{"compound": "Mo₂RhNi", "space_group": "P4/mmm", "method": "PET-OMat-S (machine-learned potential)", "B_0 [GPa]": 244}
{"compound": "ordered Sc₀.₂₅Al₀.₅Ga₀.₂₅N", "space_group": "Pmm2", "method": "PBEsol", "B_0 [GPa]": 180}
{"compound": "WCo3Si4", "space_group": "R3", "method": "HSE06", "B_0 [GPa]": 218}
{"compound": "LiAgCu", "space_group": "P3m1", "method": "SevenNet-l3i5 (machine-learned potential)", "B_0 [GPa]": 71}
{"compound": "Na2SrSnCl6", "space_group": "R3", "method": "PET-OMAD-S (machine-learned potential)", "B_0 [GPa]": 22}
{"compound": "SrLiIn₄Pd₂", "space_group": "Immm", "method": "PBEsol", "B_0 [GPa]": 61}
{"compound": "InAlBSb₃", "space_group": "P3m1", "method": "MACE-MPA-0 (machine-learned potential)", "B_0 [GPa]": 54}
{"compound": "KMgAuSe₂", "space_group": "P2/c", "method": "PBEsol", "B_0 [GPa]": 22}
{"compound": "Nb₃CN₂", "space_group": "Cm", "method": "PBEsol", "B_0 [GPa]": 320}
{"compound": "Cd4Al2PNO4", "space_group": "Cm", "method": "PBEsol", "B_0 [GPa]": 107}
{"compound": "VIr₇", "space_group": "Fm3̄m", "method": "SevenNet-0 (machine-learned potential)", "B_0 [GPa]": 308}
{"compound": "BAl₃P₃As", "space_group": "Pmm2", "method": "LDA", "B_0 [GPa]": 98}
{"compound": "Ca₂PtSe", "space_group": "R3̄m", "method": "PBEsol", "B_0 [GPa]": 55}
{"compound": "ordered CuAl₀.₅In₀.₅Se₀.₅S₀.₅Te", "space_group": "P1", "method": "PET-MAD-S 1.6+D3(BJ) (machine-learned potential)", "B_0 [GPa]": 60}
{"compound": "Ti₂MoNi", "space_group": "P4/mmm", "method": "PET-OMat-S (machine-learned potential)", "B_0 [GPa]": 157}
{"compound": "KAu₂", "space_group": "Imma", "method": "PBEsol", "B_0 [GPa]": 51}